With PBEsol, we obtain for an As_{Sn} center in Sn2La5O12 [C2/m] (1/4 substitution) a substitution energy of -0.9 eV.

With r2SCAN, we obtain for a Fe_{Ni} center in Ni2Ti3Si4 [C2/m] (1/8 substitution) a substitution energy of 0.9 eV.

Calculations on Al2Co3Mo3 [R32] with PBEsol yield an elastic stiffness constant C33 of 337.0 GPa, an elastic stiffness constant C44 of 68.70 GPa, a Poisson's ratio (Voigt–Reuss–Hill average) of 0.373, a polycrystalline longitudinal sound velocity of 6.015 km/s, an isotropic aggregate VS of 2.703 km/s and a Debye temperature from elastic constants of 385.2 K.

With r2SCAN, we obtain for a neutral Li interstitial in LaZr2NbO8 [I-4] (24-atom cell) a net magnetic moment of the simulation cell (spin only) of 1 μB and a maximum spin magnetic moment on a single atom of 0.338 μB.

Calculations on a neutral Vac_{Sn} center (site 4 of 7) in ordered Sn0.5Ge0.5 [R3m] (42-atom supercell) with r2SCAN yield a density of states within about 0.4 eV of the Fermi energy of 0.197 states/eV per atom.

Calculations on GaHgSbTe(11-20) [R3m] (4.4 Å thick layer) with PBEsol yield an ionization energy of 5.0 eV.

Calculations on Pd2Y3La2 [P-1] with r2SCAN yield a density of states within about 0.4 eV of the Fermi energy of 1.141 states/eV per atom.

Calculations on AuKTe2(100) [P4/mbm] (4.0 Å thick layer) with WC (remark: doubtful: it includes the strain energy of another functional's geometry) yield an E_surf of 0.2 J m⁻².

With HSE06, we obtain for a Mg_{Ba} center in rocksalt barium oxide (1/16 substitution) a calculated largest spacing between adjacent energy levels near the Fermi level of 3.575 eV and a calculated E_LUMO − E_HOMO of 3.575 eV. As measured, undoped BaO (NaCl structure, Fm-3m) has a band gap of 3.98 eV (2 K, direct, at X).

Calculations on an Al_{Ga} center in GaSr4Si3 [Pmm2] (1/4 substitution) with r²SCAN+rVV10 (remark: doubtful: the average over energy may be far from the value at the Fermi level itself, and can even change the other way) yield a density of states within about 0.4 eV of the Fermi energy of 0.334 states/eV per atom.

Calculations on HfGeO4 (hafnium germanate) [C2/c] with HSE06 yield a calculated largest spacing between adjacent energy levels near the Fermi level of 6.179 eV and a calculated E_LUMO − E_HOMO of 6.179 eV.

Calculations on a neutral La_{Ca} center in ZnLa2Ca [P4mm] (32-atom simulation cell, with respect to the elemental phases) with r2SCAN yield an E_form of -0.2 eV.

With PET-OMat-S (machine-learned potential), we obtain for Rh2PbSnBa2Ge4 [Amm2] an E_f of -0.5 eV atom⁻¹.

With r²SCAN+D3(BJ)-ATM, we obtain for InY3Mg2(110) [P4/mmm] (10.6 Å thick layer) an E_vac − EF of 3.8 eV.

Calculations on SnCdAsSb [R3m] with HSE06 yield a density of states within about 0.2 eV of the Fermi energy of 0.015 states/eV per atom.

Calculations on the (11-20) surface of Pb2TaRuO6 [R-3] (8.5 Å film) with r2SCAN yield a maximum spin magnetic moment on a single atom of 0.693 μB.